Computed values

gas-phase reaction InI3 → InI2 + I | a collision-limit estimate on ωB97M(2)//PBE0-D3(BJ) (remark: not checked against measurements) | log10 k∞ (s⁻¹), upper bound, 200 °C: -10.7 | log10 k∞ (s⁻¹), upper bound, 300 °C: -5.8 | log10 k∞ (s⁻¹), upper bound, 400 °C: -2.3
gas-phase reaction GeCl3(OMe) → GeCl2(OMe) + Cl | a collision-limit estimate on PBE0-D3(BJ) (remark: not checked against measurements) | log10 k∞ (s⁻¹), upper bound, 200 °C: -23.5 | log10 k∞ (s⁻¹), upper bound, 300 °C: -16.3 | log10 k∞ (s⁻¹), upper bound, 400 °C: -11.3
gas-phase reaction GaMe2(hfac) → GaMe2 + hfac, hfac: hexafluoroacetylacetonato | a collision-limit estimate on PBE0-D3(BJ) (remark: not checked against measurements) | log10 k∞ (s⁻¹), upper bound, 200 °C: -30.6 | log10 k∞ (s⁻¹), upper bound, 300 °C: -21.6 | log10 k∞ (s⁻¹), upper bound, 400 °C: -15.3
gas-phase reaction WF5(NiPr2) → WF5 + NiPr2 | a collision-limit estimate on ωB97M-V//PBE0-D3(BJ) (remark: not checked against measurements; unsure, as CCSD(T) disagrees) | log10 k∞ (s⁻¹), upper bound, 200 °C: -9.5 | log10 k∞ (s⁻¹), upper bound, 300 °C: -4.2 | log10 k∞ (s⁻¹), upper bound, 400 °C: -0.5
the gas-phase reaction Pd(PF3)4 → Pd(PF3)3 + PF3 | a collision-limit estimate on ωB97M-V//PBE0-D3(BJ) (remark: not checked against measurements) | log10 k∞ (s⁻¹), upper bound, 200 °C: 12.4
the gas-phase reaction W(NMe2)5 → W(NMe2)4 + NMe2 | a collision-limit estimate on r2SCAN-D4//PBE0-D3(BJ) (remark: not checked against measurements) | log10 k∞ (s⁻¹), upper bound, 200 °C: -1.4 | log10 k∞ (s⁻¹), upper bound, 300 °C: 2.3 | log10 k∞ (s⁻¹), upper bound, 400 °C: 4.8
gas-phase reaction MgEtCl → MgCl + Et | a collision-limit estimate on ωB97M-V//PBE0-D3(BJ) (remark: not checked against measurements) | log10 k∞ (s⁻¹), upper bound, 200 °C: -8.7 | log10 k∞ (s⁻¹), upper bound, 300 °C: -4.0 | log10 k∞ (s⁻¹), upper bound, 400 °C: -0.7
gas-phase reaction SnF4(SMe2) → SnF4 + Me2S | a collision-limit estimate on ωB97M-V//PBE0-D3(BJ) (remark: not checked against measurements) | log10 k∞ (s⁻¹), upper bound, 200 °C: 7.4 | log10 k∞ (s⁻¹), upper bound, 300 °C: 9.2 | log10 k∞ (s⁻¹), upper bound, 400 °C: 10.4
gas-phase reaction InH2Cl → InH2 + Cl | a collision-limit estimate on ωB97M(2)//PBE0-D3(BJ) (remark: not checked against measurements) | log10 k∞ (s⁻¹), upper bound, 200 °C: -29.1 | log10 k∞ (s⁻¹), upper bound, 300 °C: -21.2 | log10 k∞ (s⁻¹), upper bound, 400 °C: -15.7
gas-phase reaction [V(NH2)4]2 → 2 V(NH2)4 | a collision-limit estimate on ωB97M-V//PBE0-D3(BJ) (remark: not checked against measurements; spin-contaminated; a ground state's spin is unsure) | log10 k∞ (s⁻¹), upper bound, 200 °C: 12.0
gas-phase reaction Pd(PF3)2 → Pd(PF3) + PF3 | a collision-limit estimate on ωB97M(2)//PBE0-D3(BJ) (remark: not checked against measurements) | log10 k∞ (s⁻¹), upper bound, 200 °C: 3.4 | log10 k∞ (s⁻¹), upper bound, 300 °C: 5.9 | log10 k∞ (s⁻¹), upper bound, 400 °C: 7.6
gas-phase reaction Ti(NMe2)3(OSiMe3) → Ti(NMe2)3 + OSiMe3 | a collision-limit estimate on ωB97M-V//PBE0-D3(BJ) (remark: not checked against measurements; unsure, as CCSD(T) disagrees) | log10 k∞ (s⁻¹), upper bound, 200 °C: -36.3 | log10 k∞ (s⁻¹), upper bound, 300 °C: -26.5 | log10 k∞ (s⁻¹), upper bound, 400 °C: -19.7
gas-phase reaction TaF5(SMe2) → TaF5 + Me2S | a collision-limit estimate on CCSD(T)//PBE0-D3(BJ) (remark: not checked against measurements) | log10 k∞ (s⁻¹), upper bound, 200 °C: 7.2 | log10 k∞ (s⁻¹), upper bound, 300 °C: 9.0 | log10 k∞ (s⁻¹), upper bound, 400 °C: 10.3
gas-phase reaction SF2 → SF + F | a collision-limit estimate on CCSD(T)//PBE0-D3(BJ) (remark: not checked against measurements) | log10 k∞ (s⁻¹), upper bound, 200 °C: -23.9 | log10 k∞ (s⁻¹), upper bound, 300 °C: -16.8 | log10 k∞ (s⁻¹), upper bound, 400 °C: -11.8
gas-phase reaction TeI → Te + I | a collision-limit estimate on CCSD(T)//PBE0-D3(BJ) (remark: not checked against measurements; spin-orbit coupling is treated only roughly) | log10 k∞ (s⁻¹), upper bound, 200 °C: -4.5 | log10 k∞ (s⁻¹), upper bound, 300 °C: -1.2 | log10 k∞ (s⁻¹), upper bound, 400 °C: 1.1
gas-phase reaction Cd(NMe2) → Cd + NMe2 | a collision-limit estimate on r2SCAN-D4//PBE0-D3(BJ) (remark: not checked against measurements) | log10 k∞ (s⁻¹), upper bound, 200 °C: 12.7 | log10 k∞ (s⁻¹), upper bound, 300 °C: 13.1